- Na2PdNiH6 (No. 164): PBEsol bulk modulus 38 GPa
- BaLa2O4 (Fd-3m): MACE-MPA-0 (machine-learned potential) bulk modulus 86 GPa
- LiMgPtAs (F-43m): PBEsol bulk modulus 99 GPa
- SrCu2Se4 (I41/a): MACE-MPA-0 (machine-learned potential) bulk modulus 43 GPa